Crystal, System, Method, Remark, Result
"aqueous cleavage of the Sn-O bond of Sn(OH)3-OGa(OH)2(H2O) (a cluster model of an oxide of In, Ga, Zn or Sn, such as IGZO or ITO) by HCl", "3 further explicit waters, etchant at 1 mol/L, its parts already together, a path on which the metal first binds the new group", ωB97M-V/SMD//B3LYP-D4, "this method missed its lab check; the metal has fewer neighbors than in many solids, so may react far more easily than its film; the metal may hold too few waters; ωB97M-V's barriers on metals are below measured ones; forms with a further bridge, which can be much lower, were left out", "gas-phase electronic component of the free-energy barrier at 25 °C 56.7 kJ mol⁻¹; solvation part of ΔG_act (continuum model, T = 25 °C) -3.7 kJ mol⁻¹; zero-point energy contribution to the Gibbs free energy of activation at 25 °C -2.5 kJ mol⁻¹; ΔH_therm contribution to ΔG‡(25 °C) -1.9 kJ mol⁻¹; −TΔS contribution to ΔG‡ at 25 °C 3.3 kJ mol⁻¹"
H/Si(110) (H-capped everywhere but the reacting site), "band of the Si-H stretch of SiH bonded to three Si (one mode per cell) at the reacting site after the step GeH3* → GeH* + H2(g) (at two bonded surface atoms (Si-GeH3 and Si-H)), 1.3 nm² cell", rev-vdW-DF2, not checked against measurements; the product may have lower forms, IR band intensity per simulation cell (electric field along the surface normal) 3.6 km/mol
non-crystalline Ga-Zn oxide of metal composition Ga:Zn = 5:1, "O vacancy holding one H (charge 0; as H on metal; the missing O was bonded to 3 Ga; nearest metals Ga at 1.6 Å, Ga at 1.8 Å, Ga at 2.3 Å, Ga at 3.4 Å and Ga at 3.5 Å)", HSE06 on r2SCAN geometries, not checked against measurements; a learned potential made the glass; this form is never the stable one in HSE06, "RMS field spread σ_B of the whole In, Ga and H EPR hyperfine pattern about its center of gravity 162.6 mT; RMS field spread σ_B of the whole In, Ga and H EPR hyperfine pattern about its center of gravity (largest single-nucleus contribution excluded) 9.1 mT; unpaired-spin participation ratio relative to the cell size (about 170 atoms) 0.019"
Ga DB backed by three N atoms near the Al₀.₂₅Ga₀.₇₅N(0001)/Al₂O₃ interface, "0.9 Å into the Al0.25Ga0.75N from interface 1, the Ga face, (0001), of Al0.25Ga0.75N against Al2O3, total charge 0, reaction: Ga• + NH3 → Ga-NH2 + H", RPBE, "one path at one site in one model; the released atom ends up bonded, not free; not checked against measurements", apparent activation energy relative to the separated neutral dangling bond and gas-phase NH₃ 3.11 eV; formation energy of the final state from the neutral dangling bond and gas-phase NH₃ 2.77 eV
"Ge:As (Fd-3m, [As] = 8.1×10²⁰ cm⁻³, 1.85% of Ge sites)", "periodic array of neutral dopants, at the undoped r2SCAN lattice, no spin-orbit coupling, conduction band edge taken at L", LAK on r2SCAN geometries, not checked against measurements, doping-induced valence band edge shift (aligned at the host cores) -0.065 eV; spectral weight P_Km(k) of the valence band edge state 99 %; VBM weight on As 1.4 %; host-core-aligned shift of the conduction band minimum (CBM) with doping -0.132 eV; Bloch spectral weight of the CB edge 90 %; As character at the bottom of the conduction band 5.5 %
monoclinic (P21/c) Hf0.5Zr0.5O2 with Lu on 12.5% of the cation sites and Nb on 12.5% of the cation sites, "stress-free, one quasi-random Hf12Zr12Lu4Nb4O64 cell", r2SCAN+rVV10, -, monoclinic angle β 99.1 °; V/N_cation 34.64 Å^3
product complex (PC) for the ligand exchange TaCl₅(g) + Al(CH₃)₃(g) → Ta(CH₃)Cl₄(g) + Al(CH₃)₂Cl(g), singlet, ωB97M-V//ωB97X-D3(BJ), not checked against measurements, relative enthalpy at 298 K (vs. separated reactants) -127.2 kJ mol⁻¹
gaseous SeCl2, name: selenium dichloride, r2SCAN-D4//ωB97X-D3(BJ), not checked against measurements, ionization energy without geometry relaxation 9.11 eV; ionization energy (adiabatic) 9.05 eV; EA_vert 0.85 eV; vertical detachment energy (VDE) of the anion 3.48 eV
the reaction AlI2* → AlI* + I* on Al/Sc-terminated Al3Sc(111), -, harmonic transition-state theory on r2SCAN+rVV10//rev-vdW-DF2, the same calculation in rev-vdW-DF2 missed its lab check on barriers, "log10(k_f/s⁻¹) at 200 °C 12.0; log10(k_f/s⁻¹) at 300 °C 12.1; log10(k_f/s⁻¹) at 400 °C 12.1; log10 of the reverse rate constant in s⁻¹ at 300 °C, per site at unit coverages 9.4"
"atomic H adsorbed on 4H-SiC(0001), with one H on each top Si atom", coverage 1.02 per nm², RPBE-D3//r2SCAN+rVV10, "not checked against measurements; at best metastable, as a reacted form is lower in r2SCAN+rVV10; a bond of the surface opens", "E_slab+ads − E_slab − E_ads,free -0.20 eV; adsorption energy E_ads, with ½ E(H₂) as the adsorbate reference 2.09 eV"
dissociative attachment process e + ReF₃ → F⁻ + ReF₂ in the gas phase, -, ωB97M-V//ωB97X-D3(BJ), not checked against measurements, thermochemical onset at 0 K 1.49 eV
HF₂⁻ attack on a Sc(OH)₂(H₂O)-NHSc(OH)₂(H₂O) cluster representing ScN with Sc–N bond rupture in aqueous medium, "3 further explicit waters, etchant at 1 mol/L, a path on which the metal first binds the new group", PBE0-D3(BJ)/SMD//B3LYP-D4, "this method missed its lab check; includes the metal's uptake of water; the metal may hold too few waters; forms with a further bridge, which can be much lower, were left out", "Gibbs energy change ΔG for forming the prereaction complex from the separated reactants at 25 °C -58.7 kJ mol⁻¹; G(TS1) − G(separated reactants) for Sc–F formation at 25 °C -34.0 kJ mol⁻¹; ΔG of the first intermediate (bond unbroken, new non-aqua ligand on the metal) vs. separated reactants at 25 °C -88.6 kJ mol⁻¹; Gibbs free energy of TS2 (Sc–F bond formation) relative to the separated reactants at 25 °C -50.6 kJ mol⁻¹; G(INT2) − G(separated reactants) at 25 °C (bond intact, new non-aqua ligand on the metal) -107.6 kJ mol⁻¹; free energy of the third transition state (Sc-N bond breaking with hydrogen transfer) with respect to the isolated reactants at 25 °C -63.4 kJ mol⁻¹"